Simulation summary

Task: estimate the HSE06 result for Cd2SiO3F2 (space group Cmc21).
Answer: net spin moment 0.0 μB/atom

Task: estimate the r2SCAN+rVV10 result for Mn1 O8 Sn3 (space group Cmmm, orthorhombic).
Answer: net spin moment 0.0 μB/atom

Q: What does r2SCAN give for Cs1 Mo6 N21 Ti12 (space group P3̄1m, trigonal)?
A: The net spin moment is 0.0 μB/atom.

Q: What does r2SCAN0 give for Ca7 F48 Li1 Mg16 (space group P2, monoclinic) (remark: the magnetic order is undecided)?
A: The net spin moment is 0.0 μB/atom.